Calculated properties

* coherent epitaxial V layer on clean TaC(100): rev-vdW-DF2 (remark: the same calculation in r2SCAN+rVV10 missed its lab check on wetting) formation energy per atom of monolayer 1 relative to the unstrained bulk metal (negative = wetting) 0.89 eV, ΔE per atom for adding monolayer 2 from unstrained bulk metal -0.62 eV, ΔE per atom for adding monolayer 3 from unstrained bulk metal -0.07 eV, formation energy of the first monolayer per unit area, from the bulk metal and the bare substrate 1.44 J/m²
* fluorine substituting for oxygen in amorphous InGaZnO4 with a low density of 4.75 g/cm³, Fermi level at the conduction band edge, reference states ½F2 and ½O2, oxygen site with original nearest neighbors Zn (2.06 Å) and In (2.07, 2.09 Å): r2SCAN (remark: a learned potential made the glass; not checked against measurements; one site in one model) energy required to form the defect in charge state +1 -1.09 eV, energy required to form the defect in charge state -1 -0.77 eV
* MgO(100) (initially clean) + 2.8 HCl(ads) per nm², in-plane supercell area: 1.41 nm2: r2SCAN+rVV10 (remark: a rebuilt layer, which a real surface needn't reach) average Bader charge on added Cl atoms coordinated to 2 Mg -0.86 e, average Cl–Mg bond length of added Cl bonded to 2 Mg 2.439 Å
* oxygen vacancy (V_O) close to the interface between amorphous HfO2 and amorphous InGa3Zn2O8, z = 6.3 Å into a-InGa3Zn2O8 (z = 0 at interface 2), bonding neighbors: 3 Ga, 1 Zn: HSE06 (remark: one site in one model; shallow levels aren't counted; a nearby site is lower; a lower state of another sort isn't counted; a lower structure may be missing) stable defect charge at E_F − E_V = 0, with E_V that of a-InGa3Zn2O8 2 e, stable defect charge for the Fermi level at the bottom of the conduction band of amorphous InGa3Zn2O8 0.00 e
* a free-standing (01-12) film of 6 cation layers cut from α (corundum, R-3c) Ga2O3, indexed on a 5.0 × 5.0 × 13.4 Å cell, bare: r2SCAN+rVV10 (remark: the same calculation in HSE06 missed its lab check; the k-mesh can miss a band edge) E_vac − E_VBM(bulk) averaged over both surfaces 7.26 eV
* 3-atom Ru nucleus on a Pt(111) substrate, minimum-energy piled-up or vertical arrangement: r2SCAN+rVV10 (remark: the heaped form may be barely stable, or a saddle) r_min(Ru-Ru) within the cluster 2.25 Å, min. distance to a surface platinum atom 2.44 Å, net Bader charge of the cluster 0.85 e, net Hirshfeld spin moment of the cluster 1.3 μ_B, E_adh (vs. isolated cluster at its as-adsorbed geometry, positive if bound) 7.98 eV
* the reaction SiH2I2* → SiHI2* + H* on Si-terminated HfSi(210) (axes b < c < a): rev-vdW-DF2 (remark: it probably has a faster way to split) transition-state Si–H bond length for the bond being broken 2.03 Å, magnitude of the imaginary frequency at the transition state in the rigid-slab approximation 571 cm⁻¹, transition-state net Bader charge of the adsorbate -0.98 e, ZPE(TS) − ZPE(reactant state) -0.06 eV
* reaction SiH(OH)3⁺(g) → SiH(OH)2(g) + OH⁺(g): ωB97M-V//ωB97X-D3(BJ) (remark: not checked against measurements) dissociation energy at 0 K 8.16 eV
* reaction Ni(CH2CHCH2)(Cp)* + H* → Ni(CH2CHCH2)* + CpH* on Ni-terminated δ-Ni2Si(100) (axes b < a < c): r2SCAN+rVV10//rev-vdW-DF2 (remark: this method puts whole depositions too far uphill) surface reaction energy ΔE, each adsorbate in its own cell -0.50 eV
* decomposition of surface-bound CH3CH(CH3)NC(CH3)NC(CH2)CH2 to surface-bound CH3CH(CH2)NC(CH3)NC(CH2)CH2 and hydrogen adatom on Cu(111): rev-vdW-DF2 (remark: this method missed its lab check) E_TS − E_IS, with the adsorbed reactant as initial state 1.42 eV
* gas-phase process GaH3(OH2)⁻ → GaH3⁻ + H2O (parent anion made up of loosely bound fragments): ωB97M-V//ωB97X-D3(BJ) (remark: not checked against measurements) dissociation energy at 0 K 0.40 eV
* amorphous Al2O3 with 7.2 OH per nm², reaction [C2H5O]* + Ru(EtCp)2 → EtCp* + [C2H5O]Ru(EtCp) (Ru(EtCp)2 = bis(ethylcyclopentadienyl)ruthenium) at a full inhibitor layer of ethanol (bound by EtOH + OH* → C2H5O* + H2O; 5.4 per nm²), less one molecule per cell,, 1.11 nm² cell, gas at 10 Pa: transition-state theory on rev-vdW-DF2//r2SCAN+rVV10 (remark: not checked against measurements; a higher saddle may lie on the way; from a constrained structure, not a true saddle; one patch of a glass that a learned potential made; the products lie above the transition state; the slab has a lower form; with estimated vibrations) log10 of the surface reaction rate constant relative to the adsorbed state, k in s⁻¹, T = 250 °C -29.0